First-principles data

substitutional Mg on the Hf site in the TiN(001)/m-HfO2(010)/TiN(001) metal–insulator–metal stack, within the monoclinic HfO2 layer, d = 3.2 Å from the electrode's outermost plane, interface 1, 7 O neighbours, 9.4×10¹³ cm^-2
functional: LAK
remark: one site in one model
number of electrons donated to the metal gate by the defect, Bader partitioning: -0.92
charge state of the Mg atom by Bader charge partitioning: 1.77 e